Task: estimate the DFT (r2SCAN) result for an O atom (bonded to 3 Ga; 3.79 Å from the defect) (the highest in shift of 3 such) at interstitial H (charge -1; as a hydroxyl; nearest metals Ga at 2.4 Å, In at 2.4 Å, Ga at 2.6 Å, Ga at 2.7 Å and Ga at 3.3 Å) in amorphous 1:4:1 indium-gallium-zinc oxide (remark: not checked against measurements; a learned potential made the glass; metals trap two of the electrons, and in HSE06 such forms are almost never as stable as charge +1; includes a lasting rearrangement of the glass; without the cell's charged background, about 0.2 eV higher per unit of positive charge; with the core hole its sign may differ).
Answer: initial-state O 1s core-level binding energy shift relative to the O average in the defect-free film 0.35 eV and initial-state ΔBE(O 1s) vs. the same atom without the defect 0.20 eV

Q: What does harmonic transition-state theory on r2SCAN+rVV10//rev-vdW-DF2 give for Ru(CH₃C(CH₂)CH₃)Cl(CO)₃* dissociation to RuCl(CO)₃* and CH₃C(CH₂)CH₃* on Al-terminated RuAl(100) (remark: the same calculation in rev-vdW-DF2 missed its lab check on barriers; only an estimate, as no saddle converged)?
A: The log10 of the rate constant of the forward reaction in s⁻¹ at 200 °C is 10.6, the log10 of the rate constant of the forward reaction in s⁻¹ at 300 °C is 11.2, the log10 of the rate constant of the forward reaction in s⁻¹ at 400 °C is 11.6 and the log10 of the reverse rate constant in s⁻¹ at 300 °C, per site at unit coverages is 5.3.

Q: What does HSE06 ΔSCF on r2SCAN+rVV10 geometries give for a C atom (bonded to 3 H and Si; one of 3 alike) of intact adsorbed SiMe3(NEt2) on dried amorphous SiO2, with strained, exposed Si and 1.4 free OH per nm² (coverage 0.69 per nm²) (remark: its lab check passed, but had no case like this; one small patch, and a learned potential made the glass; the surface is metastable, as it has a lower form)?
A: The carbon 1s ionisation energy referred to the adsorbate-free surface's vacuum level after calibration against a single measured line is 290.60 eV.

Q: What does harmonic transition-state theory on RPBE//rev-vdW-DF2 give for the reaction CH3CC(O)CCHCHC* + O* → CH2CC(O)CCHCHC* + OH* on Ir(111)?
A: The log10 of the forward reaction rate per site in s⁻¹ at unit coverages and 200 °C is 1.2, the log10 of the forward reaction rate per site in s⁻¹ at unit coverages and 300 °C is 3.3, the log10 of the forward reaction rate per site in s⁻¹ at unit coverages and 400 °C is 4.8 and the log10 of the reverse rate constant in s⁻¹ at 300 °C, per site at unit coverages is 2.3.

Q: What does PW6B95-D3(BJ)//ωB97X-D3(BJ) give for the prereaction complex for gas-phase formation of RhH(SiHCl₂)Cl(CO) from RhCl(CO) and SiH₂Cl₂ by oxidative addition (OA) (spin triplet) (remark: not checked against measurements)?
A: The H_rel (298 K, separated reactants as zero) is -42.8 kJ/mol.

Task: estimate the hybrid DFT (HSE06) result for an N vacancy near the interface of pseudomorphic Al0.25Ga0.75N on GaN(0001) (0.9 Å into the GaN from interface 2, the N face, (000-1), of GaN against Al0.25Ga0.75N, at a site bonded to 1 Al + 3 Ga) (remark: one site in one model; this method missed its lab check).
Answer: vertical charge transition level above the GaN VBM (charge 0 → +1) 2.38 eV, lattice relaxation energy following the vertical 0 → +1 transition 0.80 eV and mass-weighted distortion ΔQ (+1/0) 2.9 amu^½ Å

Q: What does DFT (r2SCAN) give for an O atom (bonded to 1 In, 2 Ga and 1 Zn; 3.05 Å from the defect) at an O vacancy (charge 0; the missing O was bonded to 2 In and 2 Ga; nearest metals Ga at 1.5 Å, Ga at 1.9 Å, In at 2.4 Å, In at 2.5 Å and Zn at 3.5 Å) in amorphous 4:2:3 indium-gallium-zinc oxide (remark: not checked against measurements; a learned potential made the glass; it may ionize in a larger cell; with the core hole its sign may differ)?
A: The initial-state O 1s core-level binding energy shift relative to the O average in the defect-free film is 0.29 eV and the initial-state ΔBE(O 1s) vs. the same atom without the defect is -0.14 eV.

Q: What does DFT (r2SCAN) give for layered hexagonal (held flat) GaN with Mg on 8.33% of the cation sites and O on 8.33% of the anion sites (stress-free, one quasi-random Ga44Mg4N44O4 cell) (remark: not checked against measurements)?
A: The a is 3.322 Å and the c-axis lattice constant is 4.685 Å.

Task: estimate the LAK on r2SCAN geometries result for an O atom (bonded to 1 In, 2 Ga and 1 Zn; 3.00 Å from the defect) at interstitial H (charge -1; as H on metal; nearest metals Ga at 1.6 Å, Ga at 2.4 Å, Zn at 2.4 Å, Zn at 2.9 Å and In at 3.2 Å) in amorphous 5:1:6 indium-gallium-zinc oxide (remark: such values missed their lab check; a learned potential made the glass; usually not the lowest form at this charge).
Answer: ¹⁷O QCC (C_Q) 2.50 MHz

Q: What does PBEsol (partly with r2SCAN force constants) + T-matrix and Boltzmann transport give for a Ni atom occupying a Si lattice site in 3C-SiC (space group #216) ([defect] = 1×10²⁰ cm⁻³, q = +2, ignoring scattering from mobile carriers) (remark: the same calculation in r2SCAN missed its lab check on dopants that give free carriers; from a small supercell, whose images affect the defect strongly)?
A: The average inverse relaxation time for phonon-defect scattering at 2 THz (mass term only) is 0.099 ns⁻¹, the average inverse relaxation time for phonon-defect scattering at 3 THz (mass term only) is 0.62 ns⁻¹, the average inverse relaxation time for phonon-defect scattering at 4 THz (mass term only) is 2.7 ns⁻¹, the average inverse relaxation time for phonon-defect scattering at 6 THz (mass term only) is 41 ns⁻¹, the average inverse relaxation time for phonon-defect scattering at 8 THz (mass term only) is 89 ns⁻¹ and the average inverse relaxation time for phonon-defect scattering at 12 THz (mass term only) is 40 ns⁻¹.

Task: estimate the HSE06 ΔSCF on r2SCAN geometries result for a Ga atom (neighbours O at 1.82, 1.85, 1.85 and 1.93 Å; nearest metal In at 3.16 Å) in amorphous InGaO_x (In/Ga = 3/1) (quenched sample no. 3, free of defects) (remark: not checked against measurements; a learned potential made the glass).
Answer: Ga 2p core-level binding energy shift relative to the Ga average in the defect-free film 0.05 eV

Q: What does CCSD(T)//ωB97X-D3(BJ) give for electron-impact ion-pair formation from gas-phase SeOCl giving SeCl⁺ and O⁻ (remark: not checked against measurements)?
A: The 0 K thermochemical threshold energy is 11.86 eV.

Task: estimate the r2SCAN+rVV10 result for the etch reaction ZnF2(s) + CO(g) → ZnF2(CO)(g) of ZnF₂ (bulk) (space group P42/mnm).
Answer: overall ΔE per removed atom 2.57 eV

Q: What does optB88-vdW//rev-vdW-DF2 give for adsorbed SiCl₂N(C(CH₃)(NCH(CH₃)₂))(CH(CH₃)₂) on the silicon-terminated (111) surface of CoSi₂ (remark: the same calculation in rev-vdW-DF2 missed its lab check)?
A: The E_f vs. CH₄(g), NH₃(g), SiH₄(g), HCl(g) and H₂(g) is 2.50 eV.

Q: What does DFT (r2SCAN) give for a Cr atom occupying an Al lattice site in wurtzite AlN (space group #186) (lowest-energy structure taken separately for each charge) (remark: not checked against measurements)?
A: The relaxation volume in charge state 0 is 2.7 Å3, the strain derivative of the formation energy in charge state 0 under tensile biaxial strain in the (001) plane is -103 meV/%, the strain sensitivity of the defect formation energy under [100] uniaxial tensile stress, signed minimum over orientations (q = 0) is -65 meV/% and the dE_f/dε for uniaxial stress ∥ [100] (ε > 0 in tension, q = 0, max. over orientations) is -23 meV/%.

Task: estimate the rev-vdW-DF2 result for CH₃-covered Si-terminated Mo₅Si₃(110) (1.01 nm² of surface per periodic cell) (remark: not checked against measurements).
Answer: E_ads per adsorbate at 10.9 nm⁻² (average, negative = bound) -1.81 eV

Q: What does DFT (r2SCAN) give for an In atom (bonded to 6 O; 2.94 Å from the defect) at interstitial H (charge -1; as H on metal; nearest metals Zn at 1.6 Å, Zn at 1.7 Å, Zn at 2.9 Å, In at 2.9 Å and Ga at 3.0 Å) in amorphous 5:1:3 indium-gallium-zinc oxide (remark: such values missed their lab check, which had only other elements; a learned potential made the glass; usually not the lowest form at this charge)?
A: The ¹¹⁵In NMR quadrupolar coupling parameter C_Q is 190 MHz and the asymmetry parameter η of the electric field gradient tensor is 0.52.

Task: estimate the PBEsol on rescaled r2SCAN geometries result for a free-standing (110) slab, 0.94 nm thick, of cubic Rh (space group #225) (7-atomic-layer film with current flowing along [001] at 300 K) (remark: not checked against measurements; functionals differ widely on its moments).
Answer: ballistic-limit G/W 19.1 G₀/nm, conductance per unit cross-section in the ballistic limit 1.58 ×10¹⁵ S/m², ballistic conductance per area normalized to the bulk value 0.661 and σ/σ_bulk in the constant relaxation time approximation with τ = τ_bulk 0.396

Task: estimate the LDA on r2SCAN+rVV10 geometries result for FE ZrO₂(111) (Pca2_1) between (111)-oriented copper plates with no voltage across them (thickness 6 cation planes, fcc-Cu strained in plane to the ferroelectric, atomically sharp interfaces, monodomain, polarization with respect to the cubic fluorite phase) (remark: the same calculation in r2SCAN+rVV10 missed its lab check; the electrode is strained by up to 5.3%; includes any change in the interface's bonding).
Answer: ΔφBn on switching P from pointing toward the electrode to pointing away from it 0.15 eV

Q: What does hybrid DFT (HSE06) give for N on O's site with added H near the interface of amorphous HfO2 on amorphous InGaZn4O7 (6.7 Å into the amorphous InGaZn4O7 from interface 1) (remark: one site in one model; the passivant doesn't stay bonded at the defect; its depth differs with its charge; this method missed its lab check)?
A: The A_iso(14N) of the atom with the highest spin population, q = +4 is 19.4 MHz.

Q: What does BEEF-vdW on rescaled rev-vdW-DF2 geometries give for substitutional Zr on one Si site 0.5 Å below the Si-terminated (112) surface of tetragonal MoSi₂ (Zr displaced from the lattice site after relaxation) (remark: the same calculation in rev-vdW-DF2 missed its lab check on pure metals)?
A: The ΔE_sub (Zr from Zr(s), Si to Si(s)) is -0.23 eV and the segregation energy ΔE_seg referenced to a like site 4.4 Å beneath the surface (negative values favour this site) is -1.57 eV.

Q: What does B3LYP-D4/C-PCM with no outer waters give for [CrF(H₂O)₅]+ in water (octahedron, 2S+1 = 5)?
A: The largest harmonic wavenumber is 3841 1/cm.

Task: estimate the HSE06 on r2SCAN+rVV10 geometries result for vacancy-compensated Mg-doped Hf₀.₅Zr₀.₅O₂ in the antipolar Pbca structure, 3.12% Mg on cation sites, 1.56% V_O on O sites (σ = 0, single SQS configuration, Zr₁₆Hf₁₅MgO₆₃) (remark: not checked against measurements).
Answer: top of the occupied states relative to that of the polar Pca2_1 phase, anion-aligned -0.11 eV and conduction band edge relative to that of the polar Pca21 phase, with levels aligned at the anions 0.07 eV

Task: estimate the HSE06 on r2SCAN geometries result for Ru_i in amorphous Zr₂Al₂O₇ (Fermi energy at midgap) (remark: not checked against measurements; a learned potential made the glass).
Answer: most stable charge state 2 e